First-principles data

1. In2MoPt9 (P4/mmm), copper incorporated on the platinum sublattice (site 3 of 4), 1 out of 18: r2SCAN+SOC density of states within about 0.4 eV of the Fermi energy 0.547 states/eV per atom
2. Pt9SbY2 (P4/mmm), titanium incorporated on the yttrium sublattice, 1 out of 4: DFT (PBEsol) density of states within about 0.4 eV of the Fermi energy 0.460 states/eV per atom
3. Fe3Ge (Pm-3m), bismuth incorporated on the germanium sublattice, 1 out of 8: DFT (PBEsol) density of states within about 0.4 eV of the Fermi energy 1.007 states/eV per atom, spin polarization near the Fermi level -51.64 %, net magnetic moment of the simulation cell (spin only) 49.32 μB, maximum atom-resolved spin moment 2.147 μB
4. V2GaC (P63/mmc), Fe substituting for Ga, 1 in 8: DFT-LDA density of states within about 0.4 eV of the Fermi energy 0.595 states/eV per atom, spin polarization near the Fermi level -1.16 %, net magnetic moment of the simulation cell (spin only) 1.963 μB, maximum atom-resolved spin moment 2.284 μB
5. Ga2LaY (P4/mmm), cadmium incorporated on the gallium sublattice, 1 out of 16: SOGGA density of states within about 0.4 eV of the Fermi energy 0.588 states/eV per atom
6. Co5Mn3 (Pmm2): rev-vdW-DF2 (remark: doubtful) density of states within about 0.4 eV of the Fermi energy 1.282 states/eV per atom, spin polarization near the Fermi level -2.32 %, maximum atom-resolved spin moment 1.432 μB
7. MoSi6Zr2 (C222), neutral molybdenum-on-silicon antisite defect (next to 1 Mo, 5 Si and 4 Zr), 36 atoms per supercell: r2SCAN meta-GGA density of states within about 0.4 eV of the Fermi energy 0.338 states/eV per atom
8. Yb2CdS4 (I41/amd), neutral Cd vacancy, 28-atom cell: DFT (PBEsol) (remark: doubtful: the average over energy may be far from the value at the Fermi level itself, and can even change the other way) density of states within about 0.4 eV of the Fermi energy 3.071 states/eV per atom
9. Hf3N4Ta (Pmm2): DFT (PBEsol) density of states within about 0.4 eV of the Fermi energy 0.309 states/eV per atom
10. FeSi (Pm-3m), gold incorporated on the iron sublattice, 1 out of 16: EV93 density of states within about 0.4 eV of the Fermi energy 0.580 states/eV per atom, spin polarization near the Fermi level 29.68 %, net magnetic moment of the simulation cell (spin only) 2.683 μB, maximum atom-resolved spin moment 0.507 μB
11. Nb2Pd9Y (P4/mmm), tungsten incorporated on the niobium sublattice, 1 out of 8: rMS-RPBEl density of states within about 0.4 eV of the Fermi energy 0.871 states/eV per atom
12. Au4In9Pd11 (Cmmm): DFT (PBEsol) density of states within about 0.4 eV of the Fermi energy 0.365 states/eV per atom
13. Ba2GePt6Sn (C2/m), neutral germanium-on-platinum antisite defect (site 2 of 2), 30 atoms per supercell: optB88-vdW density of states within about 0.4 eV of the Fermi energy 0.404 states/eV per atom
14. In2IrMg4Ni (P-6m2), aluminum incorporated on the magnesium sublattice (next to 3 In, 3 Ir, 4 Mg and 1 Ni), 6.25% Al-doped: DFT (PBEsol) density of states within about 0.4 eV of the Fermi energy 0.449 states/eV per atom
15. AlB2-type B2Mo, copper incorporated on the molybdenum sublattice, 25% Cu-doped: v2-sregTM density of states within about 0.4 eV of the Fermi energy 0.436 states/eV per atom
16. Te4TiZr (P2/m), yttrium incorporated on the zirconium sublattice, 1 out of 4: OFR2 density of states within about 0.4 eV of the Fermi energy 0.327 states/eV per atom
17. B2Cr (P6_3/mmc), neutral boron-site vacancy (site 1 of 3), 48 atoms per supercell: DFT (PBEsol) density of states within about 0.4 eV of the Fermi energy 0.408 states/eV per atom
18. Al2CuMo (Cmmm), neutral nitrogen at an interstitial site, 32 atoms per supercell: DFT-LDA density of states within about 0.4 eV of the Fermi energy 0.379 states/eV per atom
19. NbTa7 (I4/mmm), zirconium incorporated on the tantalum sublattice (site 1 of 3), 7.14% Zr-doped: TM density of states within about 0.4 eV of the Fermi energy 1.389 states/eV per atom
20. IrNbNiZn (I-4m2): HSE06 hybrid DFT (remark: doubtful: the average over energy may be far from the value at the Fermi level itself, and can even change the other way) density of states within about 0.4 eV of the Fermi energy 0.279 states/eV per atom
21. TaV2 (P6_3/mmc): DFT (PBEsol) density of states within about 0.4 eV of the Fermi energy 0.971 states/eV per atom
22. CrRhV4 (P2/m): HSE06 hybrid DFT density of states within about 0.4 eV of the Fermi energy 0.448 states/eV per atom
23. MoNbS10Ta3 (Cm), phosphorus incorporated on the sulfur sublattice (site 7 of 10), 1 out of 30: r2SCAN+D3(BJ) (remark: doubtful: the average over energy may be far from the value at the Fermi level itself, and can even change the other way) density of states within about 0.4 eV of the Fermi energy 0.519 states/eV per atom
24. Ga2La3Rh18Si10 (C2), dopant pair: middle: HSE06 hybrid DFT density of states within about 0.4 eV of the Fermi energy 0.276 states/eV per atom